DFT results

Crystal & Symmetry & Theory & Remark & Bulk modulus K [GPa] \\
\hline
Sc2SiGeO7 & Cm & PBEsol & - & 148 \\
Be$_3$ZnS$_2$Se$_2$ & #160 & PBEsol & - & 81 \\
HgGa$_2$PbCl$_4$ & #12 & PET-OMAD-S (machine-learned potential) & - & 21 \\
Hf5Cd & P4/mmm & PBEsol & - & 105 \\
Mn2FeMoO6 & R3 & r2SCAN & doubtful & 193 \\
Pt$_8$NiAg & #10 & PBEsol & - & 259 \\
CsPd$_2$H & #227 & optB88-vdW & - & 59 \\
Ba$_2$SrO$_3$ & #71 & MACE-MPA-0+D3(BJ) (machine-learned potential) & - & 75 \\
ZrTi2Os3 & P-3m1 & PET-OMAD-S (machine-learned potential) & - & 223 \\
Ti4Ni3 & P6/mmm & PBEsol & - & 169 \\
Au$_5$InSb & #123 & PET-OMat-S (machine-learned potential) & - & 88 \\
GaAl$_4$As$_3$Bi$_2$ & #160 & PET-OMAD-S (machine-learned potential) & - & 53 \\